Simulation summary

crystal  system  functional  remark  result
reaction in which H2O2 oxidises the Ge–Ge bond of the germanium model fragment GeH(OH)2-GeH3 in an aqueous medium  3 additional explicit water molecules, 1 M etchant, stepwise oxidation  ωB97M-V/SMD//B3LYP-D4  this method missed its lab check; a lower path may exist; ωB97M-V's barriers for Ge and SiGe are far above those from measured etch rates  Gibbs free energy barrier at 25 °C (largest rise from the reactants or any preceding minimum) 139.6 kJ/mol; log10 of the pseudo-first-order Eyring rate constant per bond in s⁻¹ at 25 °C and 1 mol/L etchant -11.7; Eyring log(k_2/M⁻¹ s⁻¹) per bond at 25 °C and infinite dilution -11.7
Si–Si oxidation by HO2⁻(aq) in silicon modeled as the SiH(SiH3)F-SiH3 cluster  3 additional explicit water molecules, 1 M etchant, stepwise oxidation  LC-ωPBE-D3(BJ)/SMD//B3LYP-D4  this method missed its lab check; rough, as its top isn't a saddle  activation free energy at 25 °C (largest rise from the reactants or any earlier minimum, on or off the pathway) 49.1 kJ/mol; log10 of the pseudo-first-order Eyring rate constant per bond in s⁻¹ at 25 °C and 1 mol/L etchant 4.2
aqueous cleavage of the In-O bond of In(OH)2(H2O)-OGa(OH)2(H2O) (a cluster model of an oxide of In, Ga, Zn or Sn, such as IGZO or ITO) by H3PO4  3 additional explicit H₂O, etchant at 1 mol L⁻¹, path starting with binding of the new group at the metal center  ωB97M-V/C-PCM//B3LYP-D4  this method missed its lab check; the metal has fewer neighbors than in many solids, so may react far more easily than its film; the metal may hold too few waters; ωB97M-V's barriers on metals are below measured ones; forms with a further bridge, which can be much lower, were left out  Gibbs free energy barrier at 25 °C (largest rise from the reactants or any preceding minimum) 47.0 kJ/mol; log10 of the pseudo-first-order Eyring rate constant per bond in s⁻¹ at 25 °C and 1 mol/L etchant 4.6
cleavage of the Ge–O bond of Ge(OH)3-OH by F⁻ in water  3 additional explicit H₂O, etchant at 1 mol L⁻¹, alternative pathway (associative) rather than the lowest found  r2SCAN-D4/SMD//B3LYP-D4  this method missed its lab check  Gibbs free energy barrier at 25 °C (largest rise from the reactants or any preceding minimum) 55.1 kJ/mol
Si–O bond cleavage in Si(OSiH3)(OH)2-OH (a cluster model of SiO2) by HF2⁻ in aqueous solution  3 additional explicit water molecules, 1 M etchant, associative mechanism  LC-ωPBE-D3(BJ)/SMD//B3LYP-D4  this method missed its lab check  Gibbs free energy barrier at 25 °C (largest rise from the reactants or any preceding minimum) 52.7 kJ/mol; log10 of the pseudo-first-order Eyring rate constant per bond in s⁻¹ at 25 °C and 1 mol/L etchant 3.6
aqueous Si-N scission with F⁻ as the etching species (Si(CH3)(NH2)2-NHSiH3 cluster for SiCN)  3 additional explicit water molecules, 1 M etchant, associative mechanism  ωB97M-V/C-PCM//B3LYP-D4  this method missed its lab check; ωB97M-V's Si-N barriers are far below those from measured etch rates  Gibbs free energy barrier at 25 °C (largest rise from the reactants or any preceding minimum) 96.0 kJ/mol; log10 of the pseudo-first-order Eyring rate constant per bond in s⁻¹ at 25 °C and 1 mol/L etchant -4.0
aqueous oxidation of the Si-Si bond of SiH2(OH)-Si(SiH3)(GeH3)2 (a cluster model of SiGe) by peracetic acid  3 additional H2O treated explicitly, etchant at 1 mol dm⁻³, oxidation in one elementary step as an alternative to the lowest route found  PBE0-D3(BJ)/SMD//B3LYP-D4  this method missed its lab check  Gibbs free energy barrier at 25 °C (largest rise from the reactants or any preceding minimum) 81.0 kJ/mol
aqueous-phase silicon–oxygen bond scission by HF with H3O⁺ participation in silicon oxynitride modeled as the Si(NH2)2(OH)-OSiH3 cluster  3 more waters included explicitly, 1 mol dm⁻³ etchant with its components already associated, proceeds associatively  LC-ωPBE-D3(BJ)/SMD//B3LYP-D4  this method missed its lab check; probably overstates the barrier, as another protonated group would leave first  Gibbs free energy barrier at 25 °C (largest rise from the reactants or any preceding minimum) 41.6 kJ/mol; log10 of the Eyring rate constant per bond (s⁻¹) at 25 °C and 1 M preassociated etchant 5.5
the aqueous cleavage of the Si-Br bond of SiH(SiH3)2-Br (a cluster model of silicon after a halogen's etch) by HF  3 further explicit waters, etchant at 1 mol/L, direct path with no adduct  LC-ωPBE-D3(BJ)/SMD//B3LYP-D4  this method missed its lab check; rough, as its top isn't a saddle  Gibbs free energy barrier at 25 °C (largest rise from the reactants or any preceding minimum) 31.5 kJ/mol; log10 of the pseudo-first-order Eyring rate constant per bond in s⁻¹ at 25 °C and 1 mol/L etchant 7.3
the aqueous oxidation of the Si-Si bond of Si(SiH3)F2-SiH3 (a cluster model of silicon) by H2SO5  3 further explicit waters, etchant at 1 mol/L, its parts already together, an alternative to the lowest path found, one-step oxidation  ωB97M-V/C-PCM//B3LYP-D4  this method missed its lab check; a structure keeps a stray imaginary mode  Gibbs free energy barrier at 25 °C (largest rise from the reactants or any preceding minimum) 110.0 kJ/mol
cleavage of the Si–Ge bond by HF in water for the Si(GeH3)F2-GeH3 cluster model of SiGe  3 additional explicit H₂O, etchant at 1 mol L⁻¹, alternative pathway (associative) rather than the lowest found  PBE0-D3(BJ)/SMD//B3LYP-D4  this method missed its lab check; ωB97M-V's barriers for Ge and SiGe are far above those from measured etch rates  Gibbs free energy barrier at 25 °C (largest rise from the reactants or any preceding minimum) 69.8 kJ/mol
Si-N bond scission by aqueous HCl in Si(NH2)2(OH)-NHSiH3 (a model cluster for Si3N4)  3 more waters included explicitly, 1 mol dm⁻³ etchant with its components already associated, proceeds associatively  PBE0-D3(BJ)/SMD//B3LYP-D4  this method missed its lab check; probably overstates the barrier, as another protonated group would leave first; ωB97M-V's Si-N barriers are far below those from measured etch rates  Gibbs free energy barrier at 25 °C (largest rise from the reactants or any preceding minimum) 107.4 kJ/mol; log10 of the Eyring rate constant per bond (s⁻¹) at 25 °C and 1 M preassociated etchant -6.0
Si–Cl bond cleavage in Si(OH)3-Cl by F⁻ in aqueous solution  3 extra explicit H2O, [etchant] = 1 M, direct, adduct-free alternative to the lowest pathway found  ωB97M-V/SMD//B3LYP-D4  this method missed its lab check  Gibbs free energy barrier at 25 °C (largest rise from the reactants or any preceding minimum) 29.2 kJ/mol
aqueous cleavage of the Si-O bond of Si(CH3)2-O in the ring Si(CH3)2O(SiH2O)2 (a cluster model of a low-k organosilicate) by water (helped by H3PO4)  microsolvated by 3 additional H2O, c(etchant) = 1 mol/L, direct path without an adduct  PBE0-D3(BJ)/SMD//B3LYP-D4  this method missed its lab check  Gibbs free energy barrier at 25 °C (largest rise from the reactants or any preceding minimum) 93.1 kJ/mol; log10 of the pseudo-first-order Eyring rate constant per bond in s⁻¹ at 25 °C and 1 mol/L etchant -3.5
Si-Br acid hydrolysis of Si(SiH3)3-Br with H3O⁺ (halogen-etched Si cluster model, aqueous)  3 additional explicit water molecules, 1 M etchant, associative mechanism  ωB97M-V/SMD//B3LYP-D4  this method missed its lab check; rough, as its top isn't a saddle; probably too high, as the hydronium must stay beside the bond  Gibbs free energy barrier at 25 °C (largest rise from the reactants or any preceding minimum) 90.1 kJ/mol; log10 of the pseudo-first-order Eyring rate constant per bond in s⁻¹ at 25 °C and 1 mol/L etchant -3.0; Eyring log(k_2/M⁻¹ s⁻¹) per bond at 25 °C and infinite dilution -3.0
aqueous cleavage of the Si-O bond of Si(OSi(OH)3)2F-OSi(OH)3 (a cluster model of SiO2) by acid hydrolysis with H3O⁺  3 additional explicit water molecules, 1 M etchant, associative mechanism  r2SCAN-D4/SMD//B3LYP-D4  this method missed its lab check; probably too high, as the hydronium must stay beside the bond  Gibbs free energy barrier at 25 °C (largest rise from the reactants or any preceding minimum) 85.7 kJ/mol; log10 of the pseudo-first-order Eyring rate constant per bond in s⁻¹ at 25 °C and 1 mol/L etchant -2.2
aqueous-phase H2O2 oxidation of the SiH(SiH3)(OH)-SiH3 cluster model of Si at its Si-Si bond  alternative path (not the lowest found) via multi-step oxidation, 3 extra explicit waters, 1 M etchant  LC-ωPBE-D3(BJ)/SMD//B3LYP-D4  this method missed its lab check  Gibbs free energy barrier at 25 °C (largest rise from the reactants or any preceding minimum) 132.6 kJ/mol
acid hydrolysis of the Si–N bond of Si(NH2)2-NH in the Si(NH2)2NH(SiH2NH)2 ring (silicon nitride cluster model) with H3O⁺ in aqueous solution  3 additional explicit water molecules, 1 M etchant, associative mechanism  LC-ωPBE-D3(BJ)/SMD//B3LYP-D4  this method missed its lab check; probably overstates the barrier, as another protonated group would leave first; another path, with a much lower barrier, may be taken instead; ωB97M-V's Si-N barriers are far below those from measured etch rates  Gibbs free energy barrier at 25 °C (largest rise from the reactants or any preceding minimum) 64.5 kJ/mol; log10 of the pseudo-first-order Eyring rate constant per bond in s⁻¹ at 25 °C and 1 mol/L etchant 1.5
the aqueous cleavage of the In-N bond of In(OH)F(H2O)-NHIn(OH)2(H2O) (a cluster model of InN) by HF  3 further explicit waters, etchant at 1 mol/L, a path on which the metal first binds the new group  PBE0-D3(BJ)/SMD//B3LYP-D4  this method missed its lab check; the metal has fewer neighbors than in many solids, so may react far more easily than its film; the metal may hold too few waters; ωB97M-V's barriers on metals are below measured ones; forms with a further bridge, which can be much lower, were left out  Gibbs free energy barrier at 25 °C (largest rise from the reactants or any preceding minimum) 59.1 kJ/mol; log10 of the pseudo-first-order Eyring rate constant per bond in s⁻¹ at 25 °C and 1 mol/L etchant 2.4
Si–Si oxidation by HO2⁻(aq) in silicon modeled as the SiHF2-SiH3 cluster  3 additional explicit water molecules, 1 M etchant, stepwise oxidation  LC-ωPBE-D3(BJ)/SMD//B3LYP-D4  this method missed its lab check; another path, with a much lower barrier, may be taken instead  Gibbs free energy barrier at 25 °C (largest rise from the reactants or any preceding minimum) 52.2 kJ/mol; log10 of the pseudo-first-order Eyring rate constant per bond in s⁻¹ at 25 °C and 1 mol/L etchant 3.7
cleavage of the Ge–S bond by H3PO4 in water for the GeH2(OH)-SGeH3 cluster model of GeS2  microsolvated by 3 additional H2O, c(etchant) = 1 mol/L, direct path without an adduct  r2SCAN-D4/SMD//B3LYP-D4  this method missed its lab check  Gibbs free energy barrier at 25 °C (largest rise from the reactants or any preceding minimum) 68.9 kJ/mol; log10 of the pseudo-first-order Eyring rate constant per bond in s⁻¹ at 25 °C and 1 mol/L etchant 0.7
aqueous cleavage of the Si-O bond of Si(CH3)3-OSi(OH)3 (a cluster model of a silylated oxide or low-k film) by OH⁻ with N(CH3)4⁺  3 more waters included explicitly, 1 mol dm⁻³ etchant with its components already associated, proceeds associatively  ωB97M-V/SMD//B3LYP-D4  this method missed its lab check  Gibbs free energy barrier at 25 °C (largest rise from the reactants or any preceding minimum) 84.1 kJ/mol; log10 of the Eyring rate constant per bond (s⁻¹) at 25 °C and 1 M preassociated etchant -1.9
the aqueous cleavage of the Si-O bond of Si(OSiH3)2F-OSiH3 (a cluster model of SiO2) by HF2⁻  3 further explicit waters, etchant at 1 mol/L, associative path  ωB97M-V/C-PCM//B3LYP-D4  this method missed its lab check; B3LYP-D4 and ωB97M-V disagree, so the saddle may be misplaced  Gibbs free energy barrier at 25 °C (largest rise from the reactants or any preceding minimum) 57.0 kJ/mol; log10 of the pseudo-first-order Eyring rate constant per bond in s⁻¹ at 25 °C and 1 mol/L etchant 2.8
hydrolytic Si–N scission by the acid H3O⁺(aq) in a SiF3-NH2 cluster representing silicon nitride  3 additional explicit H₂O, etchant at 1 mol L⁻¹, alternative pathway (associative) rather than the lowest found  LC-ωPBE-D3(BJ)/SMD//B3LYP-D4  this method missed its lab check; rough, as a constrained structure stands in for a saddle; a structure keeps a stray imaginary mode; probably too high, as the hydronium must stay beside the bond; ωB97M-V's Si-N barriers are far below those from measured etch rates  Gibbs free energy barrier at 25 °C (largest rise from the reactants or any preceding minimum) 66.2 kJ/mol
cleavage of the Ga–As bond by HCl in water for the GaCl2(H2O)-AsH2 cluster model of GaAs  extra explicit H2O: 3, etchant: 1 mol/L, preassociated, pathway: metal binds incoming ligand first  ωB97M-V/C-PCM//B3LYP-D4  this method missed its lab check; the metal has fewer neighbors than in many solids, so may react far more easily than its film; the metal may hold too few waters; ωB97M-V's barriers on metals are below measured ones  Gibbs free energy barrier at 25 °C (largest rise from the reactants or any preceding minimum) 53.3 kJ/mol; log10 of the Eyring rate constant per bond (s⁻¹) at 25 °C and 1 M preassociated etchant 3.4
Si–O bond cleavage in SiF3-OB(OH)2 (a borosilicate glass cluster model) by OH⁻ in aqueous solution  3 additional explicit H₂O, etchant at 1 mol L⁻¹, alternative pathway (associative) rather than the lowest found  ωB97M-V/SMD//B3LYP-D4  this method missed its lab check  Gibbs free energy barrier at 25 °C (largest rise from the reactants or any preceding minimum) 64.1 kJ/mol
EDA-assisted Si–Si hydrolysis step in aqueous silicon etching (cluster model Si(SiH3)2(OH)-SiH3)  3 additional explicit water molecules, 1 M etchant, associative mechanism  ωB97M-V/C-PCM//B3LYP-D4  this method missed its lab check  Gibbs free energy barrier at 25 °C (largest rise from the reactants or any preceding minimum) 49.0 kJ/mol; log10 of the pseudo-first-order Eyring rate constant per bond in s⁻¹ at 25 °C and 1 mol/L etchant 4.2
aqueous cleavage of the Si-H bond of Si(OSiH3)3-H (a cluster model of silicon's native oxide) by acid hydrolysis with H3O⁺  3 additional explicit water molecules, 1 M etchant, associative mechanism  LC-ωPBE-D3(BJ)/SMD//B3LYP-D4  this method missed its lab check; probably too high, as the hydronium must stay beside the bond  Gibbs free energy barrier at 25 °C (largest rise from the reactants or any preceding minimum) 140.8 kJ/mol; log10 of the pseudo-first-order Eyring rate constant per bond in s⁻¹ at 25 °C and 1 mol/L etchant -11.9
aqueous hydrolysis of the Si-O bond of Si(NHSiH3)(OSiH3)(OH)-OSiH3 (SiON cluster model) assisted by H3PO4  3 additional explicit water molecules, 1 M etchant, associative mechanism  ωB97M-V/SMD//B3LYP-D4  this method missed its lab check  Gibbs free energy barrier at 25 °C (largest rise from the reactants or any preceding minimum) 79.0 kJ/mol; log10 of the pseudo-first-order Eyring rate constant per bond in s⁻¹ at 25 °C and 1 mol/L etchant -1.1; Eyring log(k_2/M⁻¹ s⁻¹) per bond at 25 °C and infinite dilution -1.1
the aqueous oxidation of the Si-Si bond of SiH2(OH)-SiH2SiH3 (a cluster model of silicon) by H2O2  3 further explicit waters, etchant at 1 mol/L, multistep oxidation  DLPNO-CCSD(T)/CBS//B3LYP-D4 plus ωB97M-V/SMD solvation  this method missed its lab check  Gibbs free energy barrier at 25 °C (largest rise from the reactants or any preceding minimum) 107.4 kJ/mol; log10 of the pseudo-first-order Eyring rate constant per bond in s⁻¹ at 25 °C and 1 mol/L etchant -6.0
cleavage of the Ge–Si bond by HF in water for the Ge(SiH3)(OH)2-SiH3 cluster model of SiGe  3 additional explicit water molecules, 1 M etchant, associative mechanism  ωB97M-V/SMD//B3LYP-D4  this method missed its lab check; ωB97M-V's barriers for Ge and SiGe are far above those from measured etch rates  Gibbs free energy barrier at 25 °C (largest rise from the reactants or any preceding minimum) 148.5 kJ/mol; log10 of the pseudo-first-order Eyring rate constant per bond in s⁻¹ at 25 °C and 1 mol/L etchant -13.2; Eyring log(k_2/M⁻¹ s⁻¹) per bond at 25 °C and infinite dilution -13.2
aqueous cleavage of the B-O bond of B(OH)2-OPO(OH)2 (a cluster model of borophosphosilicate glass) by F⁻  3 additional explicit water molecules, 1 M etchant, associative mechanism  ωB97M-V/SMD//B3LYP-D4  this method missed its lab check  Gibbs free energy barrier at 25 °C (largest rise from the reactants or any preceding minimum) 32.8 kJ/mol; log10 of the pseudo-first-order Eyring rate constant per bond in s⁻¹ at 25 °C and 1 mol/L etchant 7.1